formula & case & theory & remark & binding-energy shift of the Te 3d photoemission peak from its position in the defect-free material [eV] & initial-state Te 3d binding-energy shift with respect to the pristine crystal [eV] & core-hole screening component of the tellurium 3d XPS chemical shift vs. the defect-free crystal [eV] \\
\hline
cubic cadmium telluride & Sn$_{Cd}$ center, charge 0, atom: Te with 3 Cd at 2.83 Å and 1 Sn at 3.06 Å, 3.1 Å from the defect & r²SCAN ΔSCF & such values missed their lab check, which had only other elements & -0.26 & -0.12 & -0.14 \\